Calculated properties

Task: estimate the DFT-HSE06 result for K3SrMg2Cl9 [P-3m1].
Answer: calculated bandgap energy 6.11 eV

Task: estimate the DFT-r2SCAN result for GaSnZr4 [P4/mcc].
Answer: Sn 5s orbital occupancy per atom 1.3, E_F-referenced center of mass of the occupied Sn 5s partial DOS -7.91 eV, Sn 5p orbital occupancy per atom 3.0 and E_F-referenced center of mass of the occupied Sn 5p partial DOS -2.78 eV